DFT results

r²SCAN+rVV10 gives cluster of 3 Sn atoms on Ir(111) (lowest heaped or upright form) a closest Sn···Sn contact within the cluster of 2.88 Å, a min. distance to a surface iridium atom of 2.64 Å, a q_B(cluster) of 1.20 e, a total Hirshfeld spin moment of the cluster of 0.6 μ_B and an E_adh (vs. isolated cluster at its as-adsorbed geometry, positive if bound) of 7.15 eV.